According to r2SCAN meta-GGA, rhombohedral Sc$_{6}$Se$_{5}$ (space group R3m) has a formation enthalpy of -1.6 eV per atom.

According to r²SCAN+rVV10, orthorhombic HfTi$_{3}$N (space group Pmn2$_{1}$) has a formation enthalpy of -0.9 eV per atom.